{"formula": "CoCl2", "case": "sheet, two layers, parallel, Cl over Co", "xc": "GGA-PBEsol", "E_vac − E_CBM [eV]": 5.70}